DFT results

| crystal | symmetry | theory | remark | ΔHf [eV atom⁻¹] | measured |
|---|---|---|---|---|---|
| hexagonal TiZrWN3 | #174 | MS-B86bl | - | -0.96 | - |
| Ti2W2C3 | Imm2 | hybrid DFT (HSE06) | doubtful: it includes the strain energy of another functional's geometry | -0.50 | - |
| Ti2S3Te | Pmn21 | DFT-LDA | doubtful: it includes the strain energy of another functional's geometry | -1.25 | - |
| orthorhombic NaNO2 | #44 | PBEsol+D3(BJ) | - | -1.08 | formation enthalpy -358.7 kJ/mol (298 K) |
| tetragonal SbAlPAs | #115 | DFT-LDA | doubtful: it includes the strain energy of another functional's geometry | 0.07 | - |
| WCo2Ni | I4/mmm | DFT (r2SCAN) | - | 0.10 | - |
| TaIrRhNi | Pmmm | SevenNet-l3i5 (machine-learned potential) | - | -0.54 | - |
| trigonal Rb2AgRhH6 | #164 | optB88-vdW | - | -0.25 | - |
| CaAl2Si2 | P63/mmc | DFT-LDA | - | -0.31 | - |
| monoclinic Zn4VPN6 | #8 | hybrid DFT (HSE06) | - | -0.48 | - |
| orthorhombic Zn3RhGa2 | #71 | optB86b-vdW | doubtful: it includes the strain energy of another functional's geometry | -0.17 | - |
| tetragonal Tl2AlH5 | #123 | DFT-LDA | - | 0.12 | - |
| trigonal Zr2TiMo3N6 | #149 | optB86b-vdW | - | -1.14 | - |
| tetragonal CaRuCoSi2 | #119 | DFT (PBEsol) | - | -0.70 | - |
| orthorhombic PbLaAuSeTe2 | #63 | DFT (r2SCAN) | - | -0.99 | - |
| triclinic MgGa2SeS2Te | #1 | DFT-LDA | doubtful: it includes the strain energy of another functional's geometry | -0.77 | - |
| trigonal RbCdYBr6 | #149 | r2SCAN+D3(BJ)-ATM | - | -1.94 | - |
| trigonal TiNb2Si2C5 | #156 | DFT (r2SCAN) | - | -0.15 | - |
| rhombohedral Hf2ZnN | #166 | mBEEF | - | -1.01 | - |
| rhombohedral Pb3Zn2SeTe4 | #160 | hybrid DFT (HSE06) | doubtful: it includes the strain energy of another functional's geometry | -0.38 | - |
| Sr2Mg2SiGe | P4mm | rSCAN | doubtful: it includes the strain energy of another functional's geometry | -0.55 | - |
| orthorhombic In2Al2NSb3 | #38 | DFT (PBEsol) | - | -0.03 | - |
| monoclinic MgAsPN4 | #9 | SCAN | doubtful: it includes the strain energy of another functional's geometry | -0.40 | - |
| BaSrLi4 | Immm | DFT (r2SCAN) | - | 0.04 | - |